Computed values

## indium(III) phosphide [F-43m], stretched along [100] with all other stress components relaxed to a constant 8 GPa hydrostatic pressure, stress and strain in excess of their hydrostatic values
r2SCAN results
separation of the indium–phosphorus neighbours most extended by the load at 0% applied tensile strain: 2.478 Å
separation of the indium–phosphorus neighbours most extended by the load at 1% applied tensile strain: 2.479 Å
separation of the indium–phosphorus neighbours most extended by the load at 2.5% applied tensile strain: 2.482 Å
separation of the indium–phosphorus neighbours most extended by the load at 5% applied tensile strain: 2.488 Å
separation of the indium–phosphorus neighbours most extended by the load at 7.5% applied tensile strain: 2.495 Å
separation of the indium–phosphorus neighbours most extended by the load at 10% applied tensile strain: 2.504 Å